Simulation summary

compound & case & functional & remark & result \\
\hline
the gas-phase reaction Zn(acac)2(CO) → Zn(acac)2 + CO & acac: acetylacetonato & CCSD(T)//PBE0-D3(BJ) & not checked against measurements; a ligand is only loosely held & bond dissociation enthalpy at 298 K 7.7 kJ/mol \\
the gas-phase reaction WMe5 → WMe4 + Me & - & PBE0-D3(BJ) & - & bond dissociation enthalpy at 298 K 165.0 kJ/mol; reaction entropy at 298 K and 1 bar 150 J/(mol K) \\